Calculated properties

Within HSE06-D3(BJ)//r²SCAN+rVV10, the reaction Hf(NMe2)4 → HfC8H24N4(H)* (in which the surface's O-H bond parts, with what it took from the surface in brackets; Hf(NMe2)4 = tetrakis(dimethylamido)hafnium) at a full inhibitor layer of phenylphosphonic acid (bound by PhPO3H2 + OH* → PC6H5O3* + H* + H2O; 3.3 per nm²), less one molecule per cell, on a-HfO2 with a surface OH coverage of 6.7 per nm² (1.19 nm² surface unit cell) (remark: not checked against measurements; one patch of a glass that a learned potential made; the top may be a constrained point on the way into the layer) is found to have a transition-state energy referenced to the reactants at infinite separation of -0.66 eV.